Simulation summary

| crystal | symmetry | method | remark | energy relative to the composition-weighted average of Pd₃Cd₄ and Ni₃Cd₄ in their Immm forms [meV/atom] |
|---|---|---|---|---|
| NiPd₂Cd₄ | No. 139 | DFT (r2SCAN) | doubtful: the cell and its end members may not have kept one structure | 8.619 |
| Ni2PdCd4 | I4/mmm | SOGGA | doubtful: the cell and its end members may not have kept one structure | 4.393 |